Computed values

With r²SCAN+rVV10 shifted to the HSE06 gap, we obtain for PdSiSeS2 [C2/m] a refractive index at 589 nm (at 5° from a) of 2.50, a refractive index at 589 nm (along b) of 3.13 and a refractive index at 589 nm (nearly perpendicular to the ab plane) of 3.20.
Calculations on Y₆C₂NTe₃ [#12] with r²SCAN yield an absorption of a small sphere in water (400 to 700 nm) of 10 μm²/μm³ and an absorption of a small sphere in water (700 to 1350 nm) of 2.3 μm²/μm³.
With r²SCAN+rVV10, we obtain for SrCa₂SnTe₄ [#10] a calculated band gap of 1.96 eV.
Calculations on NaHoSiO₄ [#62] with r²SCAN yield an electron mass (along c) of 0.51 m_e, an electron mass (along b) of 0.51 m_e and an electron mass (along a) of 0.52 m_e.
With r²SCAN, we obtain for Ca₃Ni₂As₃ [#63] a unscreened plasma energy of free electrons of 3.37 eV, a least unscreened plasma energy over polarisations of 2.19 eV, a lowest plasmon of 14.94 eV, a sunlight absorbed by an opaque piece of 58 %, a daylight through a 10 nm film of 52 % and a width of hyperbolic range of 0.00 eV.
With r²SCAN, we obtain for V₂Ir₃Pt [#65] a nearest neighbours (V–Ir) of 2.68 Å and a nearest neighbours (Ir–Pt) of 2.69 Å.
With r²SCAN, we obtain for La3Au4Sn2 [C2/m] an energy of formation of -0.92 eV/atom.
With r²SCAN, we obtain for TaNiPt [#40] a nearest neighbours (Ta–Ni) of 2.60 Å and a nearest neighbours (Ta–Pt) of 2.67 Å.
Calculations on Sc₃PdAl₁₂ [#123] with r²SCAN yield an interband ε2 (0.5 eV) of 49, an interband ε2 (0.75 eV) of 38, an interband ε2 (1 eV) of 38, an interband ε2 (1.25 eV) of 43, an interband ε2 (1.5 eV) of 44 and an interband ε2 (2 eV) of 32.
Calculations on MnTaV₂O₈ [#65] with r²SCAN+U yield a magnetisation of 0.56 T.
Calculations on RbCuMnS₂ [#119] with r²SCAN shifted to the HSE06 gap yield an onset of direct absorption at 1 per μm of 3.13 eV, a calculated onset above band gap of 0.12 eV, an onset of direct absorption at 10 per μm of 3.46 eV, a direct absorption at 589 nm of 0.00 per μm and an efficiency of an ideal solar cell 0.5 μm thick by direct absorption of 3.1 %.
Calculations on FrNaPo [P4/nmm] with r²SCAN shifted to the HSE06 gap + SOC yield a refractive index at long wavelengths of 2.32, an electronic permittivity of 5.38, a refractive index at 589 nm of 2.52, a birefringence at long wavelengths of 0.004, a birefringence at 589 nm of 0.039 and an onset of direct absorption at 1 per μm of 1.31 eV.
With r²SCAN+U, we obtain for Rb₂Pu₂Br₇ [#65] a sizes of spin moments (with spin-orbit coupling, Pu) of 5.11 μB and a net spin moment (with spin-orbit coupling) of 10.73 μB per formula unit.
Calculations on C₂₂H₄₂N₄NiO₆ [#2] with r²SCAN+rVV10 yield a mean electron mass of 17.00 m_e.
With r²SCAN, we obtain for Tb3Co3Ga [Cmcm] an elastic constant (C11) of 143 GPa, an elastic constant (C12) of 61.9 GPa, an elastic constant (C13) of 64.2 GPa, an elastic constant (C22) of 102 GPa, an elastic constant (C23) of 67.8 GPa and an elastic constant (C33) of 120 GPa.
With r²SCAN, we obtain for SrNiAlSi2 [I-4m2] a mean Bader charge (Sr) of 1.31 e, a mean Bader charge (Ni) of -0.43 e, a mean Bader charge (Al) of 1.86 e and a mean Bader charge (Si) of -1.37 e.
Calculations on CaCu₆Au₆ [#71] with r²SCAN yield a field gradient Vzz (Ca) of 0.52 ×10²¹ V/m², a field gradient's asymmetry (Ca) of 0.28, a quadrupole coupling size (Ca) of 0.517 MHz and a highest NQR line (Ca) of 0.110 MHz.
Calculations on MgZr₄Ag [#123] with r²SCAN yield an interband ε2 (0.5 eV) of 57, an interband ε2 (0.75 eV) of 47, an interband ε2 (1 eV) of 35, an interband ε2 (1.25 eV) of 35, an interband ε2 (1.5 eV) of 33 and an interband ε2 (2 eV) of 21.
Calculations on Ba₂CrSbO₆ [#225] with r²SCAN+U yield a bulk modulus of 162 GPa.
Calculations on Rb₃HI₂ [#164] with r²SCAN+rVV10 yield a nearest neighbours (Rb–H) of 3.19 Å and a nearest neighbours (Rb–I) of 3.60 Å.
Calculations on Sr₃Cu₃(PO₄)₄ [#14] with r²SCAN yield a shear modulus of 40.6 GPa, a Young's modulus of 102 GPa, a Poisson ratio of 0.26, a density of 4.04 g/cm³, a hydrostatic bulk modulus of 69.5 GPa and a universal anisotropy index of 0.29.
Calculations on CaLa₂Rh₄Sb₃ [#115] with r²SCAN yield a states at Fermi level with spin-orbit coupling of 0.52 per eV per atom.
Calculations on PbFePuO5 [C2/c] with r²SCAN+U yield a volume of 15.6 Å³/atom.
Calculations on Ca2ZnO3 [Immm] with HSE06 yield a calculated band gap of 4.45 eV.